3C-SiC (F-43m, #216), C_Si–O_C, 3C polytype, charge +1, spin 1/2, about C3v symmetry, nucleus: C with 4 Si at 1.88 to 1.89 Å, 5.13 Å from the atom with the most spin; HSE06; A(¹³C) principal value (smallest in magnitude): 7.67 MHz; principal ¹³C hyperfine coupling constant of intermediate magnitude: 7.67 MHz; largest-magnitude principal component of the carbon-13 HFC tensor: 8.07 MHz; core spin-polarisation contribution to the ¹³C Fermi contact term: 0.12 MHz
cubic diamond (C), Sc_C defect, charge 0, spin 1/2, about Cs symmetry, nucleus: C with 4 C at 1.46 to 1.56 Å, 1.46 Å from the atom with the most spin, mean of 2 alike; HSE06; A(¹³C) principal value (smallest in magnitude): -5.84 MHz; principal ¹³C hyperfine coupling constant of intermediate magnitude: -8.12 MHz; largest-magnitude principal component of the carbon-13 HFC tensor: -9.34 MHz; core spin-polarisation contribution to the ¹³C Fermi contact term: 0.91 MHz